Calculated properties

* K2HgGeSe4 (space group I-42m): vdW-DF3-opt1 (remark: doubtful) hole mass (harmonic mean over directions) 1.103 m_e
* Al2BiSbO8 (space group Cmmm), neutral V_Al, 24-atom cell, μ_i = μ_i(pure element): HSE06 (remark: doubtful: it includes the strain energy of another functional's geometry) formation energy 14.47 eV
* PdAl3 (space group Pnma): r2SCAN density of states within about 0.4 eV of the Fermi level 0.263 states/eV per atom
* TaNbNi (space group Fmmm), Pt_Ni, on 1 of 12 sublattice sites: PBEsol density of states within about 0.4 eV of the Fermi level 0.969 states/eV per atom
* YNpSb2 (space group P4/mmm), La_Np, on 1 of 8 sublattice sites: rVV10 density of states within about 0.4 eV of the Fermi level 1.046 states/eV per atom, spin polarisation near the Fermi level 82.52 %, net spin moment of the cell 26.99 μB, largest spin moment on one atom 3.587 μB
* Ba3As2Sb (space group P-62m): r2SCAN bulk modulus 34 GPa
* V4MoPt5(110) (space group P4/mmm), 3.8 Å thin film: PBEsol calculated band gap 0.00 eV
* Sn3PtS4Se4 (space group Pm), neutral V_S (site 1 of 4), 24-atom cell, μ_i = μ_i(pure element): optB88-vdW (remark: doubtful: it includes the strain energy of another functional's geometry) formation energy 1.42 eV
* Bi4Ta2O11 (space group P-1), P_O (site 4 of 11), on 1 of 22 sublattice sites: LDA net spin moment of the cell 1 μB, largest spin moment on one atom 0.502 μB
* AgNCO (space group P21/m): rVV10 electron effective mass 1.72 electron masses
* Ba4B2N4O (space group Cmce), Sr substituting for Ba (10-fold site), 1 in 16: r2SCAN lattice constant a 15.77 Å, lattice constant b 7.276 Å, lattice constant c 7.300 Å, mean distance from the doped site to its 10 nearest neighbours 2.911 Å, change in volume per atom -0.851 %
* V2Ni13 (space group P-1): HSE12s density of states within about 0.4 eV of the Fermi level 0.711 states/eV per atom